First-principles data

near-interface N_O plus H in an a-Al₂O₃/a-InGaZn₄O₇ stack, d_int = 6.4 Å (in a-InGaZn₄O₇, from interface #1) by HSE06 (remark: one site in one model; a nearby site is lower; a lower state of another sort isn't counted; includes a wider rearrangement of the stack; an unsure charge correction; not checked against measurements) -> binding energy (positive if bound) relative to interstitial H 6.9 Å into the amorphous InGaZn₄O₇, Fermi level at the VBM of amorphous InGaZn₄O₇ -0.54 eV